First-principles data

## capacitor at V = 0 (film: wurtzite Ga0.67Sc0.33N (0001), both electrodes: TiC (111) with Ti termination), 8 cation planes thick, ordered alloy with zigzag chains of the rarer cation, rock-salt TiC strained to fit the film, single domain
PBEsol on r²SCAN+rVV10 geometries results
remark: not checked against measurements; the electrode is strained by up to 6.3%; an interface reacted; rough, as the potential in the film isn't linear
internal electric field along the film normal (positive along the polarization): -2.5 MV/cm

## a shorted capacitor of polar (Pca21) Hf0.5Zr0.5O2 (001) between O-ended RuO2(100) electrodes, 8 cation planes thick, ordered alloy, rutile RuO2 strained to fit the film, abrupt single-domain model, polarization counted from cubic fluorite, with 1/2 O added for each outermost cation at its top interface, polarized away from the top interface
TASK on r²SCAN+rVV10 geometries results
remark: not checked against measurements; sensitive to spin; the film became distorted at an interface
internal electric field along the film normal (positive along the polarization): -11.6 MV/cm